Calculated properties

Within optB88-vdW//rev-vdW-DF2, cyclo[C(C(CH)(CH2))CCHC(CH3)CHCH]* on Ru(10-15) (remark: the same calculation in rev-vdW-DF2 missed its lab check) is found to have a formation energy (against CH4(g) and H2(g)) of 7.25 eV.

Within RPBE//rev-vdW-DF2, TiNBr2 adsorbed on N/Ti-terminated TiN(100) (remark: the same calculation in rev-vdW-DF2 missed its lab check) is found to have a formation energy (against Ti(s), HBr(g), NH3(g) and H2(g)) of -3.52 eV.

Within optB88-vdW//rev-vdW-DF2, Ru(acac)(CO)2 adsorbed on Ru/Si-terminated CsCl-type RuSi(110) (acac: acetylacetonate) (remark: the same calculation in rev-vdW-DF2 missed its lab check) is found to have a formation energy (against Ru(s), CH4(g), H2O(g) and H2(g)) of 6.84 eV.

NH2 adsorbed on Mo(110) precovered with 2.9 (CH3)3CN per nm² (1.75 nm² cell) was studied in rev-vdW-DF2 (remark: this method missed its lab check on clean surfaces), where its formation energy (against NH3(g) and H2(g)) equals -1.05 eV.

AlH2(N(CH3)3) adsorbed on Cu(111) was studied in RPBE//rev-vdW-DF2 (remark: the same calculation in rev-vdW-DF2 missed its lab check; some starts fell apart, so it may be short-lived), where its formation energy (against Al(s), CH4(g), NH3(g) and H2(g)) equals 2.79 eV.

Within HSE06, a water interstitial (H2O or 2 OH) in amorphous In-Ga-Zn oxide of atomic ratio In:Ga:Zn = 5:1:3 (mean over sites beside voids, Fermi level at the conduction band minimum, against water vapour) (remark: a learned potential made the glass; not checked against measurements, and a related check on crystals missed; without dispersion) is found to have a formation energy (charge 0, as two hydroxyls) of -1.03 eV and a formation energy (charge 0, as a whole molecule) of -0.13 eV.

Within optB88-vdW//rev-vdW-DF2, SiIN(C(CH3)(NCH(CH3)2))(CH(CH3)2) adsorbed on Ni-terminated δ-Ni2Si(100) (axes b < a < c) (remark: the same calculation in rev-vdW-DF2 missed its lab check) is found to have a formation energy (against CH4(g), NH3(g), SiH4(g), HI(g) and H2(g)) of 2.74 eV.

Within RPBE//rev-vdW-DF2, Al(hfac) adsorbed on Rh(211) (hfac: hexafluoroacetylacetonate) (remark: the same calculation in rev-vdW-DF2 missed its lab check) is found to have a formation energy (against Al(s), H2O(g), CH4(g), HF(g) and H2(g)) of 8.28 eV.

Within r2SCAN, the nitrogen-on-oxygen substitutional defect in InGaZnO4 (amorphous) (at an O site originally bonded to Ga at 1.89 Å, Zn at 2.07 Å, In at 2.13 Å, Zn at 2.15 Å, Fermi level at the conduction band minimum, against ½N2 and ½O2) (remark: a learned potential made the glass; not checked against measurements, and a related check on crystals missed; a single hole may be bound too weakly; one site in one model) is found to have a formation energy (charge 0) of 4.55 eV.

Within RPBE on r²SCAN geometries, the neutral Va_W defect in wolfram (W) in Im-3m (remark: not checked against measurements) is found to have a formation energy of 3.24 eV.

Hf(MeCp)(NH3) adsorbed on Hf/N-terminated HfN(100) was studied in r²SCAN+rVV10//rev-vdW-DF2 (remark: the same calculation in rev-vdW-DF2 missed its lab check; the program warned about an electronic state), where its formation energy (against Hf(s), CH4(g), NH3(g) and H2(g)) equals 5.39 eV.

Within RPBE//rev-vdW-DF2, NH2* on Si-terminated tetragonal MoSi2(112) with N* preadsorbed at 9.7 nm⁻² (1.24 nm² cell) (remark: the same calculation in rev-vdW-DF2 missed its lab check on clean surfaces; the surface itself rearranges; the layer has a lower arrangement that the search missed; may include a further rebuilding of the surface) is found to have a formation energy (against NH3(g) and H2(g)) of -0.95 eV and a change in adsorption energy from the clean surface (positive if weaker) of -0.25 eV.

substitutional N at the O site in a-InGaZnO with In:Ga:Zn = 3:1:2 (at an O site originally bonded to Ga at 1.85 Å, Zn at 2.02 Å, Zn at 2.05 Å, In at 2.11 Å, Fermi level at the conduction band minimum, against ½N2 and ½O2) was studied in r2SCAN (remark: a learned potential made the glass; not checked against measurements, and a related check on crystals missed; one site in one model; includes a lasting rearrangement of the glass), where its formation energy (charge +1) equals 4.86 eV.

Within RPBE//rev-vdW-DF2, adsorbed AlBr2 on Al-terminated Al3Ta(110) (remark: the same calculation in rev-vdW-DF2 missed its lab check) is found to have a formation energy (against Al(s), HBr(g) and H2(g)) of -2.73 eV.

O_i in a-In-Ga-Zn-O (In:Ga:Zn = 1:2:1) (at a site where it rests at charge 0 as a peroxide ion, with O bonded to Ga at 1.91 Å, Ga at 2.11 Å, and O bonded to Ga at 1.95 Å, Zn at 2.03 Å, Fermi level at the conduction band minimum, against ½O2) was studied in r2SCAN (remark: a learned potential made the glass; not checked against measurements, and a related check on crystals missed; one site in one model; includes a lasting rearrangement of the glass), where its formation energy (charge -2) equals -0.97 eV.

CCHCHCC(C)O adsorbed on Ir(211) was studied in r²SCAN+rVV10//rev-vdW-DF2 (remark: the same calculation in rev-vdW-DF2 missed its lab check), where its formation energy (against CH4(g), H2O(g) and H2(g)) equals 7.30 eV.

SiClI adsorbed on Si-terminated C54-TiSi2(111) was studied in RPBE//rev-vdW-DF2 (remark: the same calculation in rev-vdW-DF2 missed its lab check; some starts fell apart, so it may be short-lived), where its formation energy (against HCl(g), SiH4(g), HI(g) and H2(g)) equals -1.36 eV.

a vacancy of W in amorphous WN (mean over sites) was studied in r2SCAN (remark: not checked against measurements; a learned potential made the glass; sites were chosen for an easy hop of the host's atom), where its formation energy (against bulk W) equals 1.22 eV.

Rh(CO)2 on Si-terminated RhSi(011) (MnP prototype, axes b < a < c) was studied in optB88-vdW//rev-vdW-DF2 (remark: the same calculation in rev-vdW-DF2 missed its lab check), where its formation energy (against Rh(s), CH4(g), H2O(g) and H2(g)) equals 2.06 eV.

Within HISS, substitutional N at the O site in a-InGaZnO with In:Ga:Zn = 2:1:1 (at an O site originally bonded to Ga at 1.84 Å, Zn at 1.86 Å, In at 2.14 Å, Fermi level at the conduction band minimum, against ½N2 and ½O2) (remark: a learned potential made the glass; not checked against measurements, and a related check on crystals missed; a single hole may be bound too weakly; one site in one model) is found to have a formation energy (charge 0) of 4.67 eV.

Within r²SCAN+rVV10//rev-vdW-DF2, CCCHCC adsorbed on Al-terminated theta-CuAl2(001) (remark: the same calculation in rev-vdW-DF2 missed its lab check) is found to have a formation energy (against CH4(g) and H2(g)) of 8.84 eV.

Within HSE06 (relaxed in HSE06), N on O's site in amorphous In-Zn oxide (In:Zn = 2:1) (at an O site originally bonded to Zn at 1.94 Å, Zn at 2.03 Å, In at 2.19 Å, In at 2.20 Å, Fermi level at the conduction band minimum, against ½N2 and ½O2) (remark: a learned potential made the glass; not checked against measurements, and a related check on crystals missed; one site in one model; the glass itself moved as HSE06 relaxed it) is found to have a formation energy (charge +1) of 5.25 eV and a formation energy (charge -1) of 4.23 eV.

Within RPBE//rev-vdW-DF2, MoO2(HCl)NCl adsorbed on Mo/N-terminated β-Mo2N(001) (remark: the same calculation in rev-vdW-DF2 missed its lab check; some starts fell apart, so it may be short-lived) is found to have a formation energy (against Mo(s), HCl(g), NH3(g), H2O(g) and H2(g)) of -2.32 eV.

a near-interfacial C_i defect in the SiO2-on-4H-SiC(1-100) structure (3.9 Å into the 4H-SiC from interface 1, bonded to 1 C + 2 Si at charge +2, bonded to 1 C + 3 Si at charge -2, Fermi level at the VBM of 4H-SiC, against graphite) was studied in r2SCAN (remark: one site in one model; not checked against measurements), where its formation energy (charge +2) equals 4.24 eV, its formation energy (charge +1) equals 4.71 eV, its formation energy (charge 0) equals 5.86 eV, its formation energy (charge -1) equals 7.85 eV and its formation energy (charge -2) equals 10.33 eV.

Within optB88-vdW//rev-vdW-DF2, Ta(CH3O)4 adsorbed on Si-terminated TaSi2(10-12) (remark: the same calculation in rev-vdW-DF2 missed its lab check) is found to have a formation energy (against Ta(s), CH4(g), H2O(g) and H2(g)) of -0.81 eV.

Within r2SCAN, one added water molecule (whole or as two hydroxyls) in amorphous In-Ga oxide (In:Ga = 1:1) (at a site beside a void where it rests at charge 0 as two hydroxyls, with O bonded to In at 2.16 Å, In at 2.31 Å, In at 2.50 Å, and O bonded to Ga at 1.95 Å, In at 2.35 Å, In at 2.38 Å, Fermi level at the conduction band minimum, against water vapour) (remark: a learned potential made the glass; not checked against measurements, and a related check on crystals missed; without dispersion; one site in one model) is found to have a formation energy (charge 0) of -1.03 eV.

one added water molecule (whole or as two hydroxyls) in amorphous In-Ga oxide (In:Ga = 2:1) (at a site beside a void where it rests at charge 0 as two hydroxyls, with O bonded to In at 2.16 Å, In at 2.20 Å, In at 2.46 Å, and O bonded to Ga at 2.07 Å, Ga at 2.09 Å, In at 2.38 Å, Fermi level at the conduction band minimum, against water vapour) was studied in HSE06 (remark: a learned potential made the glass; not checked against measurements, and a related check on crystals missed; without dispersion; one site in one model), where its formation energy (charge 0) equals -1.30 eV.

Within HSE06, near-interface Ti_Hf in an a-HfO2/a-SiO2 stack (0.4 Å into the amorphous HfO2 from interface 2, at a site bonded to 7 O, Fermi level at the VBM of amorphous HfO2, against hcp Ti and hcp Hf) (remark: one site in one model; not converged with the cell's size; a hybrid's energy for a metal is a doubtful reference; not checked against measurements) is found to have a formation energy (charge -1) of 4.75 eV.

Within r²SCAN+rVV10//rev-vdW-DF2, the cyclo-CH2CH2CH2CH2CH adsorption structure on CoAl(110) with Al/Co surface termination (remark: the same calculation in rev-vdW-DF2 missed its lab check; the slab's lower magnetic state isn't used) is found to have a formation energy (against CH4(g) and H2(g)) of 3.85 eV.

Within RPBE//rev-vdW-DF2, Ta(CH3O)4N adsorbed on N-terminated ε-TaN(10-11) (remark: the same calculation in rev-vdW-DF2 missed its lab check) is found to have a formation energy (against Ta(s), CH4(g), H2O(g), NH3(g) and H2(g)) of -0.05 eV.

adsorbed Ni(NO) on Si-terminated NiSi2(111) was studied in RPBE//rev-vdW-DF2 (remark: the same calculation in rev-vdW-DF2 missed its lab check), where its formation energy (against Ni(s), NH3(g), H2O(g) and H2(g)) equals 2.59 eV.

Within HSE06 (relaxed in HSE06), a peroxide O-O dimer (self-trapped holes, defect charge +2) in amorphous In-Zn-O (1:1 In:Zn) (on atoms within a few Å of an O site at the top of the valence band, originally bonded to Zn at 1.90 Å, Zn at 1.92 Å, In at 2.13 Å, Fermi level at the conduction band minimum, against the perfect film) (remark: a learned potential made the glass; not checked against measurements, and a related check on crystals missed; one site in one model; includes a lasting rearrangement of the glass) is found to have a formation energy (charge +2) of 2.53 eV.